{"compound": "Ru2 Si1", "space_group": "Pnma, #62", "system": "added Ru atom, on a Si site, having kicked out the Si atom", "method": "r²SCAN + dilute-defect thermodynamics", "remark": "not checked against measurements; may depend on the cell's size", "effective defect formation energy in the stoichiometric compound at low temperature [eV]": 3.62}
{"compound": "Si3 W5", "space_group": "I4/mcm, #140", "system": "added W atom, on a Si site, having kicked out the Si atom", "method": "PBEsol + dilute-defect thermodynamics", "remark": "not checked against measurements; may not be converged with the cell's size", "effective defect formation energy in the stoichiometric compound at low temperature [eV]": 5.43}